{"compound": "diamond cubic silicon", "space_group": "No. 227", "system": "manganese at a substitutional site (Mn(Si)), charge -1, spin 2, about Cs symmetry, nucleus: Si with 3 Si at 2.32 to 2.36 Å and 1 Mn at 2.43 Å, 2.43 Å from the atom with the most spin, mean of 2 alike", "method": "DD-PBE0 on HSE06 geometries", "remark": "may be spin-contaminated", "net spin on the atom (in its Voronoi cell) [electrons]": -0.014}